Calculated properties

Calculations on wurtzite GaN with Sc on 25% of the cation sites, with the dopants confined to every second basal plane (stress-free, Ga36Sc12N48 cell) with LDA (remark: not checked against measurements) yield a c-axis longitudinal acoustic velocity with piezoelectric stiffening of 7.48 km s⁻¹. With LDA, we obtain for wurtzite GaN:Ge with 6.25% cation-site substitution and 2.08% of cation sites vacant for charge compensation (stress-free, one quasi-random Ga44Ge3N48 cell) (remark: not checked against measurements) a c-axis longitudinal acoustic velocity with piezoelectric stiffening of 8.00 km s⁻¹. Calculations on Mg,O-codoped wurtzite Al0.67Sc0.33N with 2.08% of the cation sites occupied by Mg and 2.08% of the anion sites by O (stress-free, one quasi-random Al31Sc16MgN47O cell) with r2SCAN yield a c-axis longitudinal acoustic velocity with piezoelectric stiffening of 8.77 km s⁻¹. Calculations on hexagonal wurtzite GaN containing scandium on 16.7% of cation sites, arranged as whole columns along [0001] (stress-free, Ga40Sc8N48 cell) with PBEsol (remark: not checked against measurements) yield a c-axis longitudinal acoustic velocity with piezoelectric stiffening of 7.51 km s⁻¹. With PBEsol, we obtain for wurtzite GaN with 4.17% Sr and 4.17% Sn on the cation sublattice (stress-free, one quasi-random Ga44Sr2Sn2N48 cell) (remark: not checked against measurements) a c-axis longitudinal acoustic velocity with piezoelectric stiffening of 7.49 km s⁻¹. Calculations on wurtzite GaN with 33.3% Mg and 16.7% Ta on the cation sublattice (stress-free, one quasi-random Ga24Mg16Ta8N48 cell) with LDA (remark: not checked against measurements) yield a c-axis longitudinal acoustic velocity with piezoelectric stiffening of 6.10 km s⁻¹. Calculations on wurtzite ZnO:Sc with 4.17% cation-site substitution and 2.08% of cation sites vacant for charge compensation (stress-free, one quasi-random Zn45Sc2O48 cell) with PBEsol (remark: not checked against measurements) yield a c-axis longitudinal acoustic velocity with piezoelectric stiffening of 5.81 km s⁻¹. Calculations on wurtzite GaN with Er on 33.3% of the cation sites (stress-free, one quasi-random Ga32Er16N48 cell) with r²SCAN+rVV10 (remark: not checked against measurements) yield a c-axis longitudinal acoustic velocity with piezoelectric stiffening of 5.79 km s⁻¹. Calculations on Gd-doped wurtzite GaN with Gd on 33.3% of cation sites ((0001) film at +1% biaxial strain, one quasi-random Ga32Gd16N48 cell) with r2SCAN (remark: not checked against measurements) yield a c-axis longitudinal acoustic velocity with piezoelectric stiffening of 5.85 km s⁻¹. Calculations on wurtzite AlN with 16.7% Mg and 16.7% Ti on the cation sublattice ((0001) film at +3% biaxial strain, one quasi-random Al32Mg8Ti8N48 cell) with LDA (remark: not checked against measurements) yield a c-axis longitudinal acoustic velocity with piezoelectric stiffening of 8.11 km s⁻¹. Calculations on wurtzite AlN with 8.33% Li and 16.7% Ti on the cation sublattice (stress-free, one quasi-random Al36Ti8Li4N48 cell) with PBEsol yield a c-axis longitudinal acoustic velocity with piezoelectric stiffening of 9.05 km s⁻¹. Calculations on B-doped wurtzite AlN with B on 6.25% of cation sites (stress-free, one quasi-random Al45B3N48 cell) with PBEsol yield a c-axis longitudinal acoustic velocity with piezoelectric stiffening of 10.96 km s⁻¹. With r²SCAN+rVV10, we obtain for La-doped wurtzite AlN with La on 16.7% of cation sites ((0001) film at +1% biaxial strain, one quasi-random Al40La8N48 cell) (remark: not checked against measurements) a c-axis longitudinal acoustic velocity with piezoelectric stiffening of 8.66 km s⁻¹. Calculations on Ca,O-codoped wurtzite AlN with 2.08% of the cation sites occupied by Ca and 2.08% of the anion sites by O (stress-free, one quasi-random Al47CaN47O cell) with r²SCAN+rVV10 yield a c-axis longitudinal acoustic velocity with piezoelectric stiffening of 10.99 km s⁻¹. With LDA, we obtain for Lu-doped wurtzite AlN with Lu on 33.3% of cation sites ((0001) film at +2% biaxial strain, one quasi-random Al32Lu16N48 cell) (remark: not checked against measurements) a c-axis longitudinal acoustic velocity with piezoelectric stiffening of 6.37 km s⁻¹. Calculations on In-doped wurtzite AlN with In on 33.3% of cation sites (stress-free, one quasi-random Al32In16N48 cell) with r²SCAN+rVV10 yield a c-axis longitudinal acoustic velocity with piezoelectric stiffening of 8.47 km s⁻¹. Calculations on Sc-doped wurtzite GaN with Sc on 37.5% of cation sites (stress-free, one quasi-random Ga30Sc18N48 cell) with r2SCAN (remark: not checked against measurements) yield a c-axis longitudinal acoustic velocity with piezoelectric stiffening of 7.02 km s⁻¹. Calculations on wurtzite AlN with 6.25% Zn and 2.08% W on the cation sublattice (stress-free, one quasi-random Al44Zn3WN48 cell) with HSE06 yield a c-axis longitudinal acoustic velocity with piezoelectric stiffening of 10.08 km s⁻¹. With PBEsol, we obtain for wurtzite Al0.83Sc0.17N with Gd on 2.08% of the cation sites (stress-free, one quasi-random Al39Sc8GdN48 cell) a c-axis longitudinal acoustic velocity with piezoelectric stiffening of 9.21 km s⁻¹. With PBEsol, we obtain for wurtzite GaN with 12.5% Mg and 12.5% Si on the cation sublattice (stress-free, one quasi-random Ga36Mg6Si6N48 cell) (remark: not checked against measurements) a c-axis longitudinal acoustic velocity with piezoelectric stiffening of 8.13 km s⁻¹. Calculations on wurtzite Al0.75Sc0.25N:Ge with 6.25% cation-site substitution and 2.08% of cation sites vacant for charge compensation (stress-free, one quasi-random Al32Sc12Ge3N48 cell) with r2SCAN yield a c-axis longitudinal acoustic velocity with piezoelectric stiffening of 9.01 km s⁻¹. With LDA, we obtain for Lu-doped wurtzite GaN with Lu on 33.3% of cation sites ((0001) film at -2% biaxial strain, one quasi-random Ga32Lu16N48 cell) (remark: not checked against measurements) a c-axis longitudinal acoustic velocity with piezoelectric stiffening of 5.89 km s⁻¹. With LDA, we obtain for wurtzite Al0.67Sc0.33N with Si on 4.17% of the cation sites and C on 4.17% of the anion sites (stress-free, one quasi-random Al30Sc16Si2C2N46 cell) a c-axis longitudinal acoustic velocity with piezoelectric stiffening of 8.65 km s⁻¹. With r2SCAN, we obtain for La-doped wurtzite Al0.75Sc0.25N with La on 2.08% of cation sites (stress-free, one quasi-random Al35Sc12LaN48 cell) a c-axis longitudinal acoustic velocity with piezoelectric stiffening of 9.18 km s⁻¹.